Calculated properties

Compound, Symmetry, System, Functional, Remark, Vacancy-induced change in total magnetic moment [μ_B]
calcium zinc iridium oxide (Ca2ZnIrO6), P21/c, neutral Va_O, r2SCAN, -, 1.11
Ti8In4CN3, P-3m1, neutral Va_N, r2SCAN, -, 0.00
silver bismuth telluride (Ag3BiTe3), R-3, neutral Va_Te, r2SCAN+rVV10, -, 0.00
MgAg5Zn4 intermetallic, P4/mmm, neutral Va_Ag, r2SCAN, -, 0.00
B4 magnesium selenide, -, neutral Va_Mg, r2SCAN+rVV10, -, 0.00
Cu2MgSiS4, I-42m, neutral Cu vacancy, r2SCAN, -, 0.00
Ti3TaN2, Cmcm, neutral N vacancy, r2SCAN, -, 0.00
MAX-phase V2GeC, -, neutral Va_C, r2SCAN, -, 0.00
AgZn2Al2 intermetallic, R-3m, neutral Va_Zn, r2SCAN, -, 0.00
Tb3Pt4Ga4 intermetallic, Immm, neutral Va_Tb, r2SCAN, 4f moments left out, 0.00
magnesium cadmium selenide (MgCd4Se5), I-4, neutral Va_Se, HSE06, -, 0.00
vanadium ruthenium germanide (V2RuGe), F-43m, neutral Va_V, r2SCAN, -, -1.35
scandium copper sulfide (Sc4CuS2), Cmcm, neutral Va_Cu, r2SCAN, -, 0.00
LaRuIn5 intermetallic, P4/mmm, neutral Va_La, r2SCAN, -, 0.00
LiBaN, Pnma, neutral N vacancy, r2SCAN, -, 0.00
InAsSe3, Cmc21, neutral Va_Se, HSE06+D3, -, 0.00